A neutral Ga-on-Pt antisite defect (Ga_Pt) in Ir3PtGa4 in P4/mmm (32-atom cell, from the pure elements) was studied in PET-OMAD-S (machine-learned potential), where its formation energy E_f equals 1.44 eV. A neutral Cu vacancy in CuO in P42/mmc (under +1.5% of biaxial strain in the (001) plane, 32-atom cell, Cu-rich) was studied in WC (remark: doubtful: it includes the strain energy of another functional's geometry), where its formation energy E_f equals 1.83 eV. The neutral Rh vacancy (V_Rh) in La2Rh2Pd4B in P4/mmm (36-atom cell, from the pure elements) was studied in PET-MAD-S 1.6 (machine-learned potential), where its formation energy E_f equals 1.62 eV. A neutral Au vacancy in Mg3Au2Zn2 in Cmmm (28-atom cell, from the pure elements) was studied in AM05 (remark: doubtful: it includes the strain energy of another functional's geometry), where its formation energy E_f equals 1.65 eV. Within PBEsol, the neutral In vacancy (V_In) (site 2 of 2) in RbYIn2I6 in R3 (30-atom cell, from the pure elements) is found to have a formation energy E_f of 0.71 eV. A neutral Nb-on-Rh antisite defect (Nb_Rh) in Nb2RhAu2 in Immm (35-atom cell, from the pure elements) was studied in HSE06 (remark: doubtful: it includes the strain energy of another functional's geometry), where its formation energy E_f equals 2.11 eV. The neutral Ba vacancy (V_Ba) (20-fold site) in Ba3Rh7B2 in C2/m (36-atom cell, from the pure elements) was studied in r2SCAN+D3(BJ)+SOC (remark: doubtful: it includes the strain energy of another functional's geometry), where its formation energy E_f equals 2.89 eV. A neutral Ag-on-Sc antisite defect (Ag_Sc) in ScAg2Zn in P4mm (32-atom cell, from the pure elements) was studied in HSE06 (remark: doubtful: it includes the strain energy of another functional's geometry), where its formation energy E_f equals 0.61 eV. Within optB86b-vdW, a neutral interstitial H atom (H_i) in CsRb2BiF6 in R3 (40-atom cell, from the pure elements) (remark: doubtful: it includes the strain energy of another functional's geometry) is found to have a formation energy E_f of 2.04 eV. Within rVV10, the neutral W vacancy (V_W) (next to 4 Se and 2 Te) in WMoSe3Te in Pmm2 (24-atom cell, from the pure elements) is found to have a formation energy E_f of 2.98 eV. Neutral interstitial Te (Te_i) in SnGe5Te6 in Cm (36-atom cell, from the pure elements) was studied in MS2 (remark: doubtful: it includes the strain energy of another functional's geometry), where its formation energy E_f equals 1.64 eV. A neutral S vacancy (site 1 of 4) in InGa3S4 in R3m (32-atom cell, from the pure elements) was studied in PBEsol+D3 (remark: doubtful: it includes the strain energy of another functional's geometry), where its formation energy E_f equals 3.48 eV. The neutral O vacancy (V_O) (site 3 of 5) in Lu2GeSiO7 in Cm (33-atom cell, from the pure elements) was studied in HSE06, where its formation energy E_f equals 4.48 eV. Within PBEsol, the neutral Zn vacancy (V_Zn) (site 2 of 2) in Pt12AgZn3 in P4/mmm (32-atom cell, from the pure elements) is found to have a formation energy E_f of 2.22 eV. A neutral Se-on-Te antisite defect (Se_Te) (site 1 of 6) in WMo3Se2Te6 in Cm (24-atom cell, from the pure elements) was studied in TM (remark: doubtful: it includes the strain energy of another functional's geometry), where its formation energy E_f equals -0.46 eV. Within r2SCAN+D3(BJ)-ATM, the neutral O vacancy (V_O) (site 2 of 2) in LaBiAl2O6 in R3 (40-atom cell, from the pure elements) is found to have a formation energy E_f of 5.43 eV. Neutral interstitial Cl (Cl_i) in RbBeCl3 in C2/m (30-atom cell, from the pure elements) was studied in r2SCAN, where its formation energy E_f equals 1.27 eV. Within vdW-DF-cx, a neutral La-on-Ir antisite in SrLaIr in P3m1 (27-atom cell, from the pure elements) (remark: doubtful: it includes the strain energy of another functional's geometry) is found to have a formation energy E_f of 1.21 eV. The neutral O vacancy (V_O) (next to 2 Cu and 4 Mg) in Mg5CuNi2O8 in P4/mmm (32-atom cell, from the pure elements) was studied in r2SCAN, where its formation energy E_f equals 4.72 eV. Neutral interstitial Al (Al_i) in In3Al3PAs5 in P1 (36-atom cell, from the pure elements) was studied in PBEsol (remark: doubtful), where its formation energy E_f equals 2.67 eV. Within LDA, a neutral Ga vacancy (next to 4 As) in Ga2Al3PAs4 in Imm2 (30-atom cell, from the pure elements) (remark: doubtful: it includes the strain energy of another functional's geometry) is found to have a formation energy E_f of 3.87 eV. The neutral Cu vacancy (V_Cu) in TaNb4Cu4Si4 in I4/m (26-atom cell, from the pure elements) was studied in r2SCAN+D3(BJ)-ATM, where its formation energy E_f equals 1.38 eV. Within LDA, the neutral Cu vacancy (V_Cu) in CaCu6O8 in Fm-3m (30-atom cell, from the pure elements) (remark: doubtful: it includes the strain energy of another functional's geometry) is found to have a formation energy E_f of 3.11 eV. The neutral Co vacancy (V_Co) (next to 4 Al, 4 Co, 3 Ni and 1 Pt) in Co4PtNiAl2 in C2/m (32-atom cell, from the pure elements) was studied in PBEsol, where its formation energy E_f equals 1.37 eV. Within HSE06, the neutral Sn vacancy (V_Sn) in InSnBi in P3m1 (27-atom cell, from the pure elements) (remark: doubtful: it includes the strain energy of another functional's geometry) is found to have a formation energy E_f of 0.00 eV. Within OFR2, a neutral Al vacancy (13-fold site) in RhZn2Al6 in P31m (27-atom cell, from the pure elements) (remark: doubtful: it includes the strain energy of another functional's geometry) is found to have a formation energy E_f of 0.45 eV. Within optPBE-vdW, a neutral Zn-on-Te antisite defect (Zn_Te) in Cu2ZnGeS3Te in Cm (32-atom cell, from the pure elements) (remark: doubtful: it includes the strain energy of another functional's geometry) is found to have a formation energy E_f of 0.99 eV. The neutral Zr vacancy (V_Zr) in ZrTi3C2S2 in P3m1 (32-atom cell, from the pure elements) was studied in PBEsol, where its formation energy E_f equals 4.93 eV. A neutral interstitial Cu atom (Cu_i) in SrSiV2O8 in P-3 (36-atom cell, from the pure elements) was studied in PBEsol, where its formation energy E_f equals 2.46 eV. Within MACE-MPA-0 (machine-learned potential), the neutral Al vacancy (V_Al) (site 3 of 4) in ScInAl2N4 in P3m1 (48-atom cell, from the pure elements) is found to have a formation energy E_f of 7.63 eV. Within r2SCAN, the neutral O vacancy (V_O) (site 2 of 8) in MgGeNb2O8 in Cm (36-atom cell, from the pure elements) is found to have a formation energy E_f of 5.40 eV. Within vdW-DF3-opt1, the neutral Se vacancy (V_Se) (site 5 of 5) in a sheet of TiSn4Se10 (30-atom cell, from the pure elements) (remark: doubtful: it includes the strain energy of another functional's geometry) is found to have a formation energy E_f of 0.90 eV.